Simulation summary

| Crystal | Space group | System | Theory | Mean atomic volume [Å3/atom] |
|---|---|---|---|---|
| trigonal Cd2Zn2S3Se | P3m1, no. 156 | under uniaxial strain of +1% in the [0001] direction | Stillinger-Weber (force field) | 23 |